BiSrRaSbO6 (space group F-43m, #216) by hybrid DFT (HSE06) => volume per atom 15.7 Å³ per atom
Ga3InTe4 (space group R3m, #160) by HSE06+D3 => calculated bandgap 0.88 eV
CuBaAs (space group I4_1md, #109) by PET-OMat-S (machine-learned potential) => volume per atom 25.5 Å³ per atom
CoRuMoNb (space group F-43m, #216) by DFT-PBEsol (remark: doubtful) => net spin moment 0.13 μB/atom
HgMg4S4Te (space group Cm, #8) by DFT-PBEsol (remark: doubtful) => direction-averaged hole mass m_h (harmonic mean) 0.500 mₑ
SnZnCu2S2Se2 (space group P1, #1) by HLE16 => effective mass of electrons 0.21 mₑ
Al2Cd5 (space group C2/c, #15) by DFT-PBEsol => calculated bandgap 0.00 eV
URhAl (space group P-62m), +2.25% uniaxial strain along [0001], other dimensions held by PBEsol+SOC => electronic DOS in a window of about ±0.2 eV centered on the Fermi energy 1.704 states/eV per atom, largest on-site spin moment 1.448 μB, largest absolute orbital contribution to an atom's magnetic moment 1.566 μB [experimental value: unstrained URhAl (ZrNiAl type, P-62m): ordered moment 0.94 μB (for U, polarized neutron diffraction)]
MnPt6Fe5 (space group Cmmm, #65) by DFT (r2SCAN) => volume per atom 14.1 Å³ per atom
Mn5RuFe4 (space group P4/mmm) by SevenNet-l3i5 (machine-learned potential) (remark: doubtful: it relaxed to a cell whose proportions differ from the given one's by over 8%) => elastic modulus C44 146.2 GPa, Poisson's ratio (Voigt–Reuss–Hill average) 0.334
Al3GaBP5 (space group R3m, #160), -0.5% biaxial strain in the (10-10) plane by DFT (r2SCAN) => volume per atom 18.6 Å³ per atom
SnTiSSe3 (space group Cm, #8), +2% biaxial strain in the (100) plane by HSE06+D3(BJ) => electronic DOS in a window of about ±0.2 eV centered on the Fermi energy 0.086 states/eV per atom
Al4BP5 (space group I-4m2) by LAK => effective mass of electrons 0.41 mₑ
BeCs4As2 (space group R-3m, #166) by DFT-PBEsol => formation energy per atom -0.40 eV atom⁻¹
Zr5HfC6 (space group P6/mmm, #191) by r²SCAN+D3(BJ) => formation energy per atom -0.24 eV atom⁻¹
Fe6BSi2 (space group P-62m, #189) by MS-PBEl => net spin moment 1.41 μB/atom
CdB2O4 (cadmium metaborate) (space group I4/m, #87), on the lattice of MgB2O4 by hybrid DFT (HSE06) => calculated bandgap 4.57 eV
C5H4Br2OS2 (space group C2/c, #15), at 4 GPa by optB88-vdW => direction-averaged hole mass m_h (harmonic mean) 0.756 mₑ
C4H9Cl2F3O3PSSb (space group P2_1/c, #14) by vdW-DF-cx (remark: doubtful: it includes the strain energy of another functional's geometry) => formation energy per atom -0.73 eV atom⁻¹
CaSr3O12 (space group C2, #5) by HSE06+BSE => exciton binding energy (lowest direct state) 2.691 eV
HgAsP (space group C2) by DFT-PBEsol => formation energy per atom 0.09 eV atom⁻¹
Mo4SSe3Te4 (space group Cm), at 8 GPa by PBE0@PBE => calculated bandgap 1.22 eV
UCo4Sn (space group F-43m), +1.5% uniaxial strain along [111], other dimensions held by DFT (r2SCAN) => average nearest-neighbor distance ⟨d_NN⟩ 2.555 Å, shortest Co–neighbor distance in the first coordination shell 2.397 Å, longest center-to-vertex distance in the Co coordination polyhedron 2.500 Å
SnTiBa2O6 (space group P4/mmm, #123), +1.5% uniaxial strain along [001], other dimensions held by PET-OMat-S (machine-learned potential) => E_strain 2.388 meV per atom, σ (uniaxial, tension positive) 3.595 GPa
AgCu4CoSn2 (space group Pmm2), +1% biaxial strain in the (010) plane by optPBE-vdW => volume per atom 15.5 Å³ per atom
PbZn2Te4 (space group I-42m, #121) by PET-OMAD-S (machine-learned potential) => bulk modulus B_0 34 GPa
Nb2WGe2Si4 (space group C2/m, #12) by WC => calculated bandgap 0.00 eV
Ni7Fe6Pt (space group P4/mmm, #123), at 1.5 GPa by DFT (r2SCAN) => net spin moment 1.58 μB/atom
Cd4Cu2La3 (space group C2/m, #12) by vdW-DF3-opt2 => electronic DOS in a window of about ±0.2 eV centered on the Fermi energy 0.799 states/eV per atom
ZnCuAgY3Al3 (space group P-6, #174), on the lattice of Mg3Y3AgCuZn by DFT-PBEsol => electronic DOS in a window of about ±0.2 eV centered on the Fermi energy 0.532 states/eV per atom
WSeTe (space group P-1, #2), P-1 order by rev-vdW-DF2 (remark: doubtful: two programs disagree under rev-vdW-DF2) => E − E(C2/m ordering) 45.31 meV per atom
AgCuY2Se4 (space group Pm, #6), +2.4% biaxial strain in the (001) plane, other dimensions held by hybrid DFT (HSE06) => calculated minimum vertical band gap 2.355 eV